DFT results

Cu(hfac)(cod) adsorbed on Al-terminated θ-CuAl2(001) precovered with 3.8 C2H5 per nm² (1.83 nm² cell, cod: 1,5-cyclooctadiene, hfac: hexafluoroacetylacetonate) was studied in rev-vdW-DF2 (remark: the layer rearranges into a higher form than its reference, and a lower one may exist; an adsorbed state may be short-lived; it may split as it lands), where its adsorbate Cu–O bond length equals 2.12 Å and its max. C-F bond length (adsorbate) equals 1.37 Å.